First-principles data

Rb2CuCl3F in Amm2
functional: r²SCAN+U+rVV10
enthalpy of formation: -1.83 eV per atom

Y5Rh4Cu in P4/mmm
functional: r²SCAN
electronic DOS at the Fermi energy: 0.49 per eV per atom

ScNi6B4 in I-42m
functional: r²SCAN
real part ε$_1$ of the complex permittivity for 633 nm light: -6.8
optical dielectric constant (imaginary part, 633 nm): 20

TiNi6In in P-6m2
functional: r²SCAN
average Bader charge of Ti: 1.45 e
average Bader charge of Ni: -0.34 e
average Bader charge of In: 0.58 e